Simulation summary

Ge3C in Cm, no. 8, arsenic substituting for germanium (site 1 of 12), 1 in 36; GFN1-xTB (tight binding); DOS within ~0.4 eV of E_F: 0.106 states/eV per atom
NbWS3Se, neutral vacancy on the niobium sublattice in a sheet, 36-atom cell; PBE (remark: doubtful); DOS within ~0.4 eV of E_F: 0.496 states/eV per atom